Calculated properties

1. film of fcc Al(110) on orthorhombic Sc2Se3(001): r²SCAN+rVV10 (remark: this method failed a lab check: work of separation) separation work 0.788 J/m2